With DFT-PBE, we obtain for SnSi4C5 (P3m1) a theoretical smallest valence-to-conduction band gap at the same k-point of 2.208 eV.